Within r2SCAN, Sn3In2Se3Te3 in C2/m, #12 is found to have a calculated density of 6.202 g/cc, a mean nearest-neighbour distance of 2.895 angstrom, a cell length a of 13.56 angstrom, a cell length b of 6.047 angstrom, a cell parameter along the c axis of 8.369 angstrom and a conventional unit-cell parameter β of 109.8 deg.